Calculations on oxygen at the Σ11 [1-10](332) symmetrical tilt grain boundary in body-centered cubic molybdenum (interstitial segregant, 1.07 atoms/nm² of boundary) with DFT (r2SCAN) yield a shortest O-Mo distance of 2.02 Å, a Bader charge of the O solute of -1.24 e and an expansion normal to the boundary, relative to the clean one of 0.06 Å.